Within PBEsol, SrCa3Mg4 in P4/mmm is found to have a bulk modulus B of 25 GPa.
A neutral oxygen vacancy defect (site 2 of 8) in triclinic silica (SiO2) in P1, triclinic (supercell size: 24 atoms) was studied in PBEsol, where its computed widest gap in the density of states around EF equals 4.737 eV and its computed gap between the highest occupied and lowest unoccupied levels equals 4.737 eV. Experimentally, undoped SiO2 (phase not stated) has a band gap of 9.0 eV (indirect).